Calculated properties

[PET-OMAD-S (machine-learned potential)] rhombohedral Li3In2 in R-3m: second-order elastic constant C44 = 19.59 GPa, polycrystalline Poisson's ratio ν (Hill average) = 0.232, polycrystalline P-wave velocity = 3.686 km s⁻¹, shear sound speed (polycrystalline) = 2.178 km s⁻¹, Debye temperature from elastic constants = 272.0 K
[PET-OMAD-S (machine-learned potential)] rhombohedral TiCuAl2 in R3m: second-order elastic constant C44 = 52.67 GPa, polycrystalline Poisson's ratio ν (Hill average) = 0.335, polycrystalline P-wave velocity = 5.708 km s⁻¹, shear sound speed (polycrystalline) = 2.845 km s⁻¹, Debye temperature from elastic constants = 386.8 K